DFT results

Ta2PdS6 in #12; r2SCAN+D3(BJ); Ta–neighbour distance averaged over the 7 closest atoms 2.500 angstrom